[r2SCAN] Zr3Al3C5 (P63/mmc): shear modulus = 166 GPa, Young's modulus = 392 GPa; vs experiment: shear modulus 157 GPa (ceramic), Young's modulus 374 GPa (ceramic)
[r2SCAN] Mn₃Nb₆O₁₁ (P-3m1): shear modulus = 76 GPa, Young's modulus = 201 GPa